Computed values

Compound	Space group	Case	Method	Remark	E_vac − E_CBM [eV]
Li3AlGa2S3Se3	Cm	(010) surface, 5.5 Å film	GGA-PBEsol	-	3.49
LaNbO4	I41/a	(001) surface, 11.7 Å film	GGA-PBE	-	3.01
MgCdSe2	Pmn21	(100) surface, 8.5 Å film	GGA-PBE	-	3.95
tetragonal ordered Sn0.5Ge0.5O2 (100) surface	P-421m, No. 113	9.2 Å film	r²SCAN	-	6.09
monoclinic PbSO3 (010) surface	P21/m, No. 11	8.0 Å film	HSE06@PBE	-	3.13
monoclinic ordered In0.25Ga0.25Al0.5N (010) surface	Cm, No. 8	6.5 Å film	LDA	-	4.26
ZrHfO4	I-4m2	(100) surface, 6.0 Å film	GGA-PBE	-	2.80
monoclinic SiGe2N4 (010) surface	P21/m, No. 11	7.6 Å film	optB88-vdW	-	5.04
PbSnSSe	-	2D sheet	LDA	doubtful	3.69
monoclinic ordered W0.5Mo0.5O3	Pm, No. 6	2D sheet, 2 layers	PBE0@PBE	doubtful	7.25
rhombohedral CdPbSTe (11-20) surface	R3m, No. 160	6.4 Å film	HSE06@PBE	-	3.01
In2PAs	R3m	(11-20) surface, 8.6 Å film	HSE06	-	3.82